Simulation summary

| Crystal | Symmetry | Functional | Result | observed |
|---|---|---|---|---|
| elemental silicon | C2/m, No. 12 | r2SCAN shifted to the HSE06 gap | real part of the refractive index at 589 nm with the electric field 38° off the a axis 3.77; refractive index along the b axis at 589 nm 3.79; refractive index at 589 nm at 45° to the c axis 4.01 | Si (Fd-3m): refractive index 3.5 (at 1300 nm) |
| potassium iron disulfide | C2/c, No. 15 | r2SCAN shifted to the HSE06 gap | refractive index along the b axis at 589 nm 2.31; RI at 589 nm (almost normal to the bc plane) 2.39; refractive index at 589 nm at 5° to the c axis 2.71 | - |
| AgAuF4 | I4/mcm | r2SCAN shifted to the HSE06 gap | ordinary index no at 589 nm (E ⊥ c) 1.97; refractive index nc at 589 nm 2.24 | - |
| scandium tungsten nitride (ScWN3) | P21/m, No. 11 | r2SCAN shifted to the HSE06 gap | refractive index at 589 nm at 27° to the c axis 2.76; refractive index along the b axis at 589 nm 2.79; real part of the refractive index at 589 nm with the electric field 45° off the a axis 3.05 | - |
| Sr9Cr5O18 | Cmc21 | r2SCAN+U shifted to the HSE06 gap | refractive index na at 589 nm 2.13; refractive index along the b axis at 589 nm 2.11; refractive index nc at 589 nm 2.10 | - |
| C14H18N4O2S2Si | C2, No. 5 | r2SCAN+rVV10 shifted to the HSE06 gap | refractive index na at 589 nm 1.69; refractive index along the b axis at 589 nm 1.86; index of refraction at 589 nm for light polarized perpendicular to the ab-plane 1.95 | - |
| rubidium protactinium tungsten oxide (RbPaWO6) | Imma, No. 74 | r2SCAN shifted to the HSE06 gap | refractive index na at 589 nm 2.08; refractive index along the b axis at 589 nm 2.10; refractive index nc at 589 nm 2.10 | - |
| ZnInSbF6 | P3, No. 143 | r2SCAN+rVV10 shifted to the HSE06 gap | ordinary index no at 589 nm (E ⊥ c) 1.87; refractive index nc at 589 nm 1.79 | - |
| CsS2AtO8 | C2/m, No. 12 | r2SCAN shifted to the HSE06 gap | RI at 589 nm (almost normal to the bc plane) 1.55; refractive index along the b axis at 589 nm 1.81; refractive index at 589 nm at 6° to the c axis 1.84 | - |
| lutetium scandium oxide | P63cm, No. 185 | r2SCAN shifted to the HSE06 gap | ordinary index no at 589 nm (E ⊥ c) 1.96; refractive index nc at 589 nm 2.00 | - |
| calcium indium phosphide (CaInP) | P3m1, No. 156 | r2SCAN+rVV10 shifted to the HSE06 gap | ordinary index no at 589 nm (E ⊥ c) 4.31; refractive index nc at 589 nm 4.49 | - |
| calcium molybdenum fluoride (CaMoF5) | C2/c, No. 15 | r2SCAN+U shifted to the HSE06 gap | refractive index nc at 589 nm 1.51; refractive index along the b axis at 589 nm 1.52; n(589 nm) for E ⊥ bc 1.54 | - |
| NaFeGaH6 | P312 | r2SCAN shifted to the HSE06 gap | ordinary index no at 589 nm (E ⊥ c) 2.15; refractive index nc at 589 nm 1.83 | - |
| lithium iron fluoride (LiFeF3) | P21/m, No. 11 | r2SCAN+U shifted to the HSE06 gap | refractive index at 589 nm at 12° to the c axis 1.48; refractive index along the b axis at 589 nm 1.49; real part of the refractive index at 589 nm with the electric field 12° off the a axis 1.50 | - |
| magnesium cadmium cobalt fluoride (MgCdCo2F8) | Cmmm, No. 65 | r2SCAN+U shifted to the HSE06 gap | refractive index na at 589 nm 1.51; refractive index along the b axis at 589 nm 1.51; refractive index nc at 589 nm 1.54 | - |
| RbAcTiS4 | P21/m | r2SCAN+rVV10 shifted to the HSE06 gap | index of refraction at 589 nm for light polarized perpendicular to the ab-plane 2.27; refractive index along the b axis at 589 nm 2.33; refractive index na at 589 nm 2.41 | - |
| Ba3MnUS6 | R-3c | r2SCAN+rVV10 shifted to the HSE06 gap | ordinary index no at 589 nm (E ⊥ c) 2.40; refractive index nc at 589 nm 2.81 | - |
| BeTe | R-3m | r2SCAN+rVV10 shifted to the HSE06 gap | ordinary index no at 589 nm (E ⊥ c) 2.75; refractive index nc at 589 nm 2.69 | BeTe (F-43m): refractive index 2.65 (at 589 nm) |
| C16H16CuN2O10 | P-1, No. 2 | r2SCAN+rVV10 shifted to the HSE06 gap | RI at 589 nm (vibration direction 34° from b) 1.49; real part of the refractive index at 589 nm with the electric field 36° off the a axis 1.90; refractive index at 589 nm at 20° to the c axis 2.28 | - |
| K2SeCl4 | I4/mmm, No. 139 | r2SCAN+rVV10 shifted to the HSE06 gap | ordinary index no at 589 nm (E ⊥ c) 2.09; refractive index nc at 589 nm 1.60 | - |
| potassium bismuth copper chloride (KBiCu2Cl6) | R-3, No. 148 | r2SCAN shifted to the HSE06 gap with spin–orbit coupling | ordinary index no at 589 nm (E ⊥ c) 2.27; refractive index nc at 589 nm 1.94 | - |
| disilver carbonate | P31c, No. 159 | r2SCAN shifted to the HSE06 gap | ordinary index no at 589 nm (E ⊥ c) 2.10; refractive index nc at 589 nm 1.92 | - |
| magnesium aluminum titanium oxide (Mg30AlTiO32) | P4/mmm, No. 123 | r2SCAN+U shifted to the HSE06 gap | ordinary index no at 589 nm (E ⊥ c) 1.77; refractive index nc at 589 nm 1.76 | - |
| BaAlIO6 | P312, No. 149 | r2SCAN shifted to the HSE06 gap | ordinary index no at 589 nm (E ⊥ c) 1.79; refractive index nc at 589 nm 1.77 | - |
| Rb2TeI2Br4 | I4/m, No. 87 | r2SCAN+rVV10 shifted to the HSE06 gap | ordinary index no at 589 nm (E ⊥ c) 2.43; refractive index nc at 589 nm 2.96 | - |
| cesium sodium thallium antimonide (CsNaTlSb) | R3m, No. 160 | r2SCAN shifted to the HSE06 gap with spin–orbit coupling | ordinary index no at 589 nm (E ⊥ c) 3.84; refractive index nc at 589 nm 3.05 | - |
| magnesium tantalum nitride (MgTa2N4) | Cmcm, No. 63 | r2SCAN shifted to the HSE06 gap | refractive index na at 589 nm 3.93; refractive index along the b axis at 589 nm 3.59; refractive index nc at 589 nm 3.30 | - |
| RbKGa3 intermetallic | I4/mmm, No. 139 | r2SCAN shifted to the HSE06 gap | ordinary index no at 589 nm (E ⊥ c) 5.54; refractive index nc at 589 nm 4.17 | - |
| HoCl2F | Immm, No. 71 | r2SCAN+rVV10 shifted to the HSE06 gap | refractive index na at 589 nm 1.79; refractive index along the b axis at 589 nm 1.61; refractive index nc at 589 nm 1.73 | - |
| strontium bismuth oxide (Sr2Bi2O5) | P21/c, No. 14 | r2SCAN shifted to the HSE06 gap | RI at 589 nm (almost normal to the bc plane) 2.18; refractive index along the b axis at 589 nm 2.23; refractive index at 589 nm at 9° to the c axis 2.37 | - |
| C15H7FO2 | P-1, No. 2 | r2SCAN+rVV10 shifted to the HSE06 gap | real part of the refractive index at 589 nm with the electric field 21° off the a axis 1.56; refractive index at 589 nm at 16° to the c axis 2.26; RI at 589 nm (vibration direction 33° from b) 2.46 | - |
| sodium zinc chromium fluoride (NaZnCrF6) | P-31c, No. 163 | r2SCAN+U shifted to the HSE06 gap | ordinary index no at 589 nm (E ⊥ c) 1.49; refractive index nc at 589 nm 1.45 | - |